Calculated properties

formula; space group; system; method; remark; result
surface step SiIN(C(CH3)(NCH3))(CH3)* → SiN(C(CH3)(NCH3))(CH3)* + I* on the Sc/Si-terminated ScSi(010) surface (axes c < a < b); -; -; RPBE//rev-vdW-DF2; the top lies below the separated reactants or products; energy barrier for the surface reaction from the adsorbed initial state -0.01 eV
otherwise H-terminated Si(110); -; "band of the symmetric Ga-Cl stretch of Cl bonded to Ga (mixed with the Si-Ga stretch of Ga bonded to two Cl and Si; motion of the slab's own bonds; one mode per cell) at the reacting site after the step GaCl3(g) → GaCl2* + Cl* (at two bonded surface atoms (bare Si and bare Si)), simulation cell of 1.3 nm²"; PBEsol; "the product may have lower forms; less sure, as it couples to atoms that were held"; harmonic normal-mode frequency 418 cm-1
Al7BN8; Cm; Ce-for-Al substitution, atomically ordered alloy, substitution at the 4b Wyckoff site, 4 neighbouring N atoms, average site–N distance 1.90 Å; r2SCAN; the spin is unsure; "unpaired electron number in the q = +2 state 1; unpaired electron number in the q = +1 state 0.0; unpaired electron number in the q = 0 state 1; unpaired electron number in the q = -1 state 2; unpaired electron number in the q = -2 state 1; Ce site-projected magnetic moment inside the PAW augmentation sphere, defect charge +2 0.14 Bohr magnetons"
a-In–Ga–Zn–O with cation ratio In:Ga:Zn = 2:3:1; -; "O atom (bonded to 3 Ga and 1 Zn; 3.26 Å from the defect) at an O vacancy (charge +2; the missing O was bonded to 1 In, 1 Ga and 1 Zn; nearest metals Zn at 1.7 Å, Ga at 1.9 Å, In at 2.3 Å, Ga at 3.5 Å and Ga at 3.8 Å)"; HSE06 on r2SCAN geometries; "such values missed their lab check; a learned potential made the glass; the sign means little, as η is near 1"; ¹⁷O quadrupolar coupling constant C_Q -3.41 MHz
gaseous RhCp(CO)(OH2); -; name: aqua(carbonyl)(cyclopentadienyl)rhodium; binary-encounter-Bethe (BEB) theory on G0W0 levels//ωB97X-D3(BJ); not checked against measurements; "⟨σ_ion v⟩ for Maxwellian electrons at kT_e = 2 eV 2.1e-15 m³/s; ⟨σ_ion v⟩ for Maxwellian electrons at kT_e = 3 eV 1e-14 m³/s; ⟨σ_ion v⟩ for Maxwellian electrons at kT_e = 5 eV 4.8e-14 m³/s; ⟨σ_ion v⟩ for Maxwellian electrons at kT_e = 10 eV 2e-13 m³/s"
hydrolysis of the Si–O bond in the SiO2 cluster model Si(OH)F2-OSiH3 by H2O in aqueous solution; -; microsolvated by 6 additional waters, in pure water, associative channel; ωB97M-V/C-PCM//B3LYP-D4; this method missed its lab check; relative free energy of the product complex (PC) at 25 °C, with the sum of the isolated reactants set to zero 18.8 kJ mol⁻¹
ZrC; Fm-3m; Sc diffusing by the vacancy mechanism, Zr-site substitutional–vacancy pair, vacancy also on the Zr site; optB86b-vdW on r2SCAN geometries; "the same calculation in r2SCAN missed its lab check; a lower path may be missing"; Q at fixed vacancy concentration 4.57 eV
gaseous SiH2FCl; -; name: chlorofluorosilane; binary-encounter-Bethe (BEB) theory on G0W0 levels//ωB97X-D3(BJ); not checked against measurements; "⟨σ_ion v⟩ for Maxwellian electrons at kT_e = 2 eV 7.7e-17 m³/s; ⟨σ_ion v⟩ for Maxwellian electrons at kT_e = 3 eV 9e-16 m³/s; ⟨σ_ion v⟩ for Maxwellian electrons at kT_e = 5 eV 7.6e-15 m³/s; ⟨σ_ion v⟩ for Maxwellian electrons at kT_e = 10 eV 4.7e-14 m³/s"